First-principles data

| formula | space group | method | result |
|---|---|---|---|
| W4Ni6Pd5 | Immm | DFT (r2SCAN) | mass per unit volume 13.52 g/cc; E$_{coh}$ 5.37 eV/atom; DOS(E$_F$) 0.64 per eV per atom |
| Hf$_{12}$La$_5$BaN$_{18}$ | C2/m, No. 12 | DFT (r2SCAN) | mass per unit volume 10.99 g/cc; signed distance to the hull of all other phases (positive above) 18 meV/atom; E$_{coh}$ 6.92 eV/atom; DOS(E$_F$) 0.25 per eV per atom |
| AlCsSi$_3$As$_4$ | P2, No. 3 | DFT (r2SCAN) | mass per unit volume 3.50 g/cc; signed distance to the hull of all other phases (positive above) 38 meV/atom; E$_{coh}$ 3.68 eV/atom |
| Ta3Au2N2 | P63/mmc | DFT (r2SCAN) | mass per unit volume 16.65 g/cc; signed distance to the hull of all other phases (positive above) 160 meV/atom; E$_{coh}$ 6.39 eV/atom; DOS(E$_F$) 0.48 per eV per atom |